Compound & Case & Theory & Enthalpy relative to the bcc structure [meV/atom] \\
\hline
alpha-Al & at a pressure of 5 GPa & SevenNet-0 (machine-learned potential) & -52.96 \\